We ran DFT (r2SCAN) on ReO3-type MoO₃ (space group Pm-3m) (remark: without LO-TO splitting) and found that its highest zone-center phonon is 525 cm-1. Measurements on MoO3 (Pnma) find a highest zone-centre phonon of 996 cm⁻¹ (298 K, b_u Mo-O1 stretch, infrared spectroscopy).